Formula & Space group & Case & Theory & E$_{vac}$ − E$_{CBM}$ [eV] \\
\hline
Mg6NiO8 & Fm-3m & (100) surface, ending in Mg2NiO4 over O, from the bulk band edges & hybrid DFT (HSE06) & 3.78 \\
Ni$_4$Ti$_2$HfSb$_4$ & No. 121 & (110)-oriented surface, Ni termination above Ti$_2$Sb$_2$, from the bulk band edges & hybrid DFT (HSE06) & 3.78 \\
PtMgSr$_3$O$_6$ & No. 167 & (10-11)-oriented surface, O termination above SrMg, from the bulk band edges & hybrid DFT (HSE06) & 0.34 \\
MoV$_2$HfO$_6$ & No. 146 & (11-20)-oriented surface, O termination above O, O and HfV$_2$Mo, from the bulk band edges & hybrid DFT (HSE06) & 3.10 \\